[HSE06@PBE] rhombohedral Tl6TeO6 (space group #148), +0.75% axial strain in the [1-100] direction: computed band gap = 2.33 eV
[r2SCAN meta-GGA] tetragonal BiAuCs2Br6 (space group #123) (remark: doubtful): N(E) within ~0.2 eV of EF = 0.141 states/eV per atom
[DFT-LDA] Y3Pd4 (space group R-3), at 4 GPa: V/N = 18.7 Å3/atom
[PET-OMat-S (machine-learned potential)] tetragonal ordered Zr0.2Hf0.8N (space group #139): elastic stiffness constant C44 = 103.1 GPa, Hill-averaged Poisson ratio = 0.274, aggregate compressional wave velocity VP = 5.898 km/s, S-wave velocity of the polycrystalline material = 3.289 km/s, Debye temperature from elastic constants = 479.7 K
[r2SCAN meta-GGA] rhombohedral MgGaInO4 (space group #160) (remark: doubtful: it includes the strain energy of another functional's geometry): formation energy = -2.29 eV/atom
[DFT-LDA] monoclinic In2Zn3GeO8 (space group #8): computed min. direct gap = 0.909 eV
[DFT (PBE)] InAlAsSb (space group R3m) (remark: doubtful): N(E) within ~0.2 eV of EF = 0.045 states/eV per atom
[PET-OMAD-S+D3(BJ) (machine-learned potential)] Ga3AlN4 (space group Pm), -1.2% uniaxial strain along [010]: strain-induced change in total energy = 1.380 meV atom⁻¹, tension-positive uniaxial stress = -3.383 GPa
[DFT (PBEsol)] trigonal InScYN3 (space group #156), under +4.5% shear between [11-20] and [1-100]: direction-averaged hole mass mh (harmonic mean) = 0.446 m₀
[rigid-ion Morse (force field)] fluorite-type tin dioxide, with the lattice vectors of ZrO2: bulk modulus K = 219 GPa [experiment: unstrained SnO2 (P42/mnm): bulk modulus 205 GPa]
[DFT (PBEsol)] tetragonal PdCo4Pt5 (space group #83), with the lattice vectors of Fe5Co4Pd: N(E) within ~0.2 eV of EF = 1.709 states/eV per atom, spin polarization P close to the Fermi level = -39.33 %, largest single-site spin moment (m_max) = 1.095 μB
[DFT (PBEsol)] monoclinic Ni8MoV3 (space group #12), under +2.4% shear between [001] and [010]: avg. NN distance rNN = 2.474 Å, shortest Ni–neighbor distance in the first coordination shell = 2.466 Å, maximum distance from Ni to its first-shell neighbors = 2.576 Å
[rev-vdW-DF2] β-tin monosulfide, +2.4% axial strain in the [001] direction: CBM effective mass = 0.21 m₀ [experiment: unstrained SnS (Pnma): electron mass 0.45 m_e (density-of-states, approximate)]
[HSE06@PBE] monoclinic ZrGeO4 (zirconium germanate) (space group #13), with the lattice vectors of ZrSiO4: computed band gap = 5.56 eV
[DFT (PBEsol)] SnGe3 (space group P-3m1), +3% biaxial strain in the (0001) plane: strain perpendicular to the (0001) plane = -1.083 %
[SevenNet-0 (machine-learned potential)] GaAl2BAs4 (space group P3m1): elastic stiffness constant C44 = 26.91 GPa